Computed values

Within PET-OMAD-S (machine-learned potential), tetragonal Sc$_3$Ru$_2$Ga (space group P4/mmm) is found to have an elastic constant C44 of 55.22 GPa, a Poisson's ratio (Hill average) of 0.283, a longitudinal speed of sound in a polycrystal of 5.378 km/s, a transverse speed of sound in a polycrystal of 2.957 km/s and an elastic Debye temperature of 384.2 K.
Within r2SCAN+SOC, a Mg-for-vanadium substitution ($\mathrm{Mg_{V}}$) in A15 V$_3$Ir (1 in 24) is found to have a density of states within about 0.4 eV of the Fermi level of 0.680 states/eV per atom.
A nanosheet of monoclinic Hf$_2$TaTe$_6$ (space group C2/m) (1 layer) was studied in r2SCAN+D3(BJ), where its mean distance to the nearest neighbour equals 2.840 Å, its height between the outermost atoms equals 3.571 Å, its lattice constant a equals 3.872 Å and its lattice constant b equals 20.14 Å.
Within r²SCAN, a neutral As vacancy (VAs) (next to 3 Al and 1 Ga) in monoclinic GaAl$_5$As$_6$ (space group P2) (24-atom cell, from the pure elements) is found to have a formation energy of 4.32 eV.
Within GGA-PBEsol, tetragonal Sr$_8$Ca (space group I4/mmm) is found to have an elastic constant C33 of 16.16 GPa, an elastic constant C44 of 12.12 GPa, a Poisson's ratio (Hill average) of 0.284, a longitudinal speed of sound in a polycrystal of 2.816 km/s, a transverse speed of sound in a polycrystal of 1.547 km/s and an elastic Debye temperature of 138.9 K.
A thin (100)-oriented layer of Sc$_4$TiAs$_5$ (about 8 Å thick ({310} on the underlying cubic axes), with Lu for the outermost Sc) was studied in r²SCAN, where its work function equals 3.92 eV.
A neutral Ge vacancy (VGe) in orthorhombic La$_2$InGe (space group Amm2) (28-atom cell) was studied in vdW-DF-C09, where its density of states within about 0.4 eV of the Fermi level equals 1.025 states/eV per atom.
Within GGA-PBEsol, monoclinic Fe$_2$Hf$_3$Si$_4$ (space group C2/m) (remark: without LO-TO splitting) is found to have a highest zone-center phonon frequency of 480 cm-1.
Within GGA-PBEsol, trigonal Ba$_3$CaRu$_2$O$_9$ (space group P$\bar{3}$m1) is found to have a density of states within about 0.4 eV of the Fermi level of 0.585 states/eV per atom.
Within GGA-PBEsol, a neutral Pt-on-Sc antisite (PtSc) in hexagonal ScPt$_3$Al$_2$ (space group P6$_3$/mmc) (48-atom cell) is found to have a density of states within about 0.4 eV of the Fermi level of 0.314 states/eV per atom.
Within GGA-PBEsol, a neutral Se vacancy (VSe) (site 1 of 3) in monoclinic Sc$_6$PtSe$_5$ (space group C2/m) (36-atom cell, from the pure elements) is found to have a formation energy of 4.22 eV.
cubic MnFe$_2$Ge (space group F$\bar{4}$3m) was studied in LDA (remark: doubtful: it includes the strain energy of another functional's geometry), where its formation energy equals -0.11 eV/atom.